Computed values

PET-OMat-S (machine-learned potential) predicts that CdZn3S3Se (P3m1) (+4.5% biaxial strain in the (0001) plane, other dimensions held) has a strain energy E_s of 35.62 meV atom⁻¹ and a mean in-plane normal stress in the tension-positive convention of 5.084 GPa.